Computed values

Crystal & Space group & Method & Remark & Enthalpy of formation [eV atom⁻¹] \\
\hline
rhombohedral YScSe$_2$ & R3m & PBEsol & - & -1.78 \\
Ag5Al2 & R-3m & N12 & doubtful: it includes the strain energy of another functional's geometry & -0.02 \\
monoclinic Sc$_4$CoRh$_5$Sn$_4$ & Pm & PBEsol & - & -0.85 \\
orthorhombic La$_3$Pt$_3$InGa$_2$ & Amm2 & r2SCAN & - & -1.10 \\